Simulation summary

monoclinic AgCuO₃ [Cc, monoclinic], gap: HSE06, wavelength: 365, period: 100, width: 30, height: 150 | r2SCAN with the gap of HSE06, with independent particles | film refractive index at 365 nm: 3.76 | film extinction coefficient at 365 nm: 1.84
tetragonal NbAu₄ [I4/mmm, tetragonal] | r2SCAN | calculated density: 16.70 g/cm³ | energy above the lowest-energy combination of other phases: 3 meV atom⁻¹ | E_coh: 4.12 eV atom⁻¹ | D(EF): 0.47 per eV per atom
triclinic SrNdGaGeO₆ [P1̄, triclinic] | r2SCAN | V/N: 11 Å³/atom
monoclinic KFePtO₄ [P2/m, monoclinic], temperature: 300 | HSE06 | fractional four-phonon scattering rate Γ4/Γ_tot of heat-carrying phonons at 300 K from the HSE06 Boltzmann transport equation (BTE): 12.4 % | phonon mean free path at 50% cumulative lattice thermal conductivity at 300 K (BTE, HSE06): 33.0 nm
tetragonal Cu₂PuO₄ [I4₁/a, tetragonal] | r2SCAN+U | compression modulus: 182 GPa
monoclinic Zn₅Ga₁₆O₂N₁₈ [Cm, monoclinic] | r2SCAN | compression modulus: 104 GPa
LiMg4Pd4GeSb3 [R3m] | r2SCAN+rVV10 | ρ × λ: 17.1 10⁻¹⁶ Ω m² | best-axis resistivity scaling figure of merit ρ0 × λ: 16.9 10⁻¹⁶ Ω m² | resistivity–mean free path product along the least favorable axis: 17.2 10⁻¹⁶ Ω m² | current spin polarization P (majority minus minority): 0.00 %
O3-type NaCoO₂ | r2SCAN+rVV10 | formation energy from the elements: -1.6 eV atom⁻¹
orthorhombic HfNiSi [Pnma, orthorhombic] | Boltzmann equation in r2SCAN | off-diagonal share of the lattice thermal conductivity at 300 K from r2SCAN Boltzmann transport: 0.48 % | mean fractional phonon linewidth at T = 300 K from r²SCAN Boltzmann transport calculations: 0.59 %
sillimanite (Al2SiO5) [Pnma], temperature: 600 | r2SCAN | κL,c(600 K) from DFT (r2SCAN) + phonon BTE: 13.27 W/m·K
rhombohedral Y₄GaS₃ [R3̄m, rhombohedral], (011̄5) facet | PBEsol | E_vac − EF: 2.8 eV
rhombohedral InHfN₂ [R3̄m, rhombohedral] | r2SCAN | maximum local magnetic moment: 0.10 μB | saturation magnetisation μ_0M_s: 0.00 T | abs(P(EF)): 0.00 % | magnetic energy difference ΔE = E_other − EFM (lowest-energy other order): -5.9 meV per magnetic atom
rhombohedral KPt₂S₃ [R3̄m, rhombohedral], gap: HSE06, wavelength: 193, period: 100, width: 30, height: 150 | an index that was given by hand (remark: with an index that was given by hand) | wire-grid polarizer extinction ratio at 193 nm: 53.3 dB | wire-grid polarizer transmittance at 193 nm: 28 % | film refractive index at 193 nm: 2.23 | film extinction coefficient at 193 nm: 1.15
O1-NiO₂ [P3̄m1, trigonal] | r2SCAN's bands fitted to HSE06's (with spin-orbit coupling) | Eg of the adopted band structure in HSE06 with spin-orbit interaction: 2.48 eV
trigonal MgMnTeO₆ [P312, trigonal] | HSE06 | calculated electronic band gap: 4.0 eV
rhombohedral MgZn₄InGaO₈ [R3m, rhombohedral] | r2SCAN | V/N: 12 Å³/atom